Computed values

r2SCAN predicts that tetragonal TiLi4S4 (I-42m) has a r2SCAN phonon thermal conductivity in the a direction at 300 K from Boltzmann transport theory of 4.12 W m⁻¹ K⁻¹, a BTE-calculated b-direction phonon thermal conductivity κ_ph at 300 K in r2SCAN of 4.12 W m⁻¹ K⁻¹, a c-axis κ_lat at 300 K from first-principles Boltzmann transport (r²SCAN) of 2.59 W m⁻¹ K⁻¹, a cutoff MFP giving half of the total lattice thermal conductivity at 300 K by the BTE with the r2SCAN meta-GGA of 34.6 nm, an isotopically pure average lattice thermal conductivity at 300 K (r2SCAN, BTE) of 3.65 W m⁻¹ K⁻¹ and a fractional four-phonon contribution to the inverse lifetime of heat-carrying phonons at 300 K from Boltzmann transport theory at the r2SCAN level of 18.2 %. r2SCAN predicts that the (112) surface of MoCoB (Pnma) (no spin) has an E_vac − E_F of 4.81 eV. HSE06+D3 gives tetragonal ZnAg2SiTe4 (I-42m) a magnetic moment per atom of 0.00 μ_B/atom. r2SCAN gives tetragonal PbLaBa (I4/mmm) a K_0 of 29 GPa. AMSET without the carriers' screening of phonons (r2SCAN's bands fitted to HSE06's, with spin-orbit coupling) gives tetragonal PbLi2GeS4 (I-42m) a relative contribution of polar optical phonons to electron scattering in the pure crystal at 600 K of 99 %, an n-type power factor anisotropy at 600 K (AMSET, best-axis peak over worst-axis value at the same doping) of 1.3, an n-type PF_max at 600 K (AMSET, best axis) of 4.5 μW/(cm K²), an electron conductivity σ_n at 600 K (10¹⁹ electrons/cm³, AMSET) of 16 S/cm and a μ_e (n = 10¹⁹ cm⁻³, 600 K, AMSET) of 10 cm²/(V s). PBEsol predicts that tetragonal Cr5SiB2 (I4/mcm) (wavelength: 350, thickness: 10) has a b* of -1, a CIELAB chroma of 2, a solar absorptance of a flat surface of 39 %, a daylight transmittance at a film thickness of 10 nm of 22 %, a hyperbolic bandwidth of 0.00 eV and a reflectance difference between polarizations at 350 nm of 0 points. r2SCAN predicts that Sc3Mg4Al (Immm) has a crystallographic density D_x of 2.45 g/cm^3, a decomposition energy (negative if stable) of 29 meV atom⁻¹, an atomisation energy per atom of 2.95 eV/atom and a Fermi-level density of states of 0.68 per eV per atom. r2SCAN predicts that LiNbF6 (R-3) has a calculated electronic band gap of 6.13 eV.